{"formula": "NMe3 adsorbed on α-cristobalite SiO2(101) with 4.9 single silanols per nm²", "case": "0.61 intact molecules per nm²", "xc": "r2SCAN+rVV10", "remark": "this method missed its lab check", "adsorption energy, defined as E(adsorbate/surface) − E(surface) − E(free adsorbate) [eV]": -0.87}
{"formula": "W(CO)₆ adsorbed on clean Si(100)-(2×2), primitive cell, buckled dimers", "case": "0.85 intact molecules per nm²", "xc": "r2SCAN+rVV10", "remark": "this method missed its lab check; at best metastable, as a reacted form is lower in r2SCAN+rVV10", "adsorption energy, defined as E(adsorbate/surface) − E(surface) − E(free adsorbate) [eV]": -0.74}
{"formula": "NF₂ adsorbate on a hydroxylated α-Al₂O₃(0001) surface with a bridging OH coverage of 15.3 per nm²", "case": "0.73 intact molecules per nm²", "xc": "rev-vdW-DF2//r2SCAN+rVV10", "remark": "not checked against measurements", "adsorption energy, defined as E(adsorbate/surface) − E(surface) − E(free adsorbate) [eV]": -0.19}
{"formula": "Al(hfac)(CH3)2 adsorbed on Ru(0001)", "case": "hfac: hexafluoroacetylacetonate", "xc": "RPBE//rev-vdW-DF2", "remark": "the same calculation in rev-vdW-DF2 missed its lab check; some starts fell apart, so it may be short-lived", "energy of adsorption (negative = exothermic) [eV]": 0.16, "formation energy relative to Al(s), CH₄(g), H₂O(g), HF(g) and H₂(g) [eV]": 11.21}